Simulation summary

rev-vdW-DF2//r²SCAN+rVV10 run on trisilylamine adsorbed on bare monoclinic HfO2(001), coverage 0.95 per nm², intact (remark: not checked against measurements; the surface is metastable, as it has a lower form; at best metastable, as a reacted form is lower in r2SCAN+rVV10; a bond of the surface opens) finished: adsorption energy (negative if bound) = -1.60 eV
DFT-r2SCAN run on amorphous mixed oxide of indium, gallium and zinc in the atomic proportions 1:2:1, O atom (bonded to 1 In and 2 Ga; 3.41 Å from the defect) at interstitial H (charge -1; as H on metal; nearest metals Ga at 1.6 Å, Zn at 2.1 Å, In at 2.8 Å, Zn at 3.0 Å and Zn at 3.2 Å) (remark: not checked against measurements; a learned potential made the glass; usually not the lowest form at this charge; without the cell's charged background, about 0.2 eV higher per unit of positive charge; with the core hole its sign may differ) finished: initial-state O 1s binding-energy shift (relative to its element's mean in the defect-free film) = -0.57 eV, initial-state O 1s binding-energy shift (relative to the same atom without the defect) = -0.05 eV
PBEsol ΔSCF on r²SCAN+rVV10 geometries run on (101) face of alpha-cristobalite SiO2 carrying 4.9 hydroxyls per square nanometre as single silanols, O atom (in C4H10GaO3; bonded to 2 O) of the adsorbed product of the step O-GaEt2* + O3 → O-GaEt(CH2CH2-OOOH)* (earlier: GaEt3 binds at O-H and loses Et as C2H6), 0.61 nm⁻² coverage (remark: not checked against measurements; the product may have lower forms; less sure, as electrons probably drifted into a level that the hole pulls down) finished: core-level O 1s binding-energy shift (relative to O bonded to 2 O in gaseous O3) = -6.80 eV
LAK with a full core hole on r²SCAN geometries run on amorphous gallium-zinc oxide (2:1 Ga:Zn), O atom (neighbours Ga at 1.83 Å (which has 4 O), Ga at 1.84 Å (4 O), Zn at 1.94 Å (4 O); 2.25 Å from the defect) at an O vacancy (charge 0; the missing O was bonded to 2 Ga and 1 Zn; nearest metals Ga at 1.4 Å, Ga at 1.7 Å, Zn at 2.3 Å, Ga at 3.1 Å and Ga at 3.1 Å) (remark: such values missed their lab check; a learned potential made the glass) finished: shift of the onset of the O K-edge absorption (relative to the same atom without the defect) = 0.37 eV, shift of the centroid of the O K-edge absorption (relative to the same atom without the defect) = 0.09 eV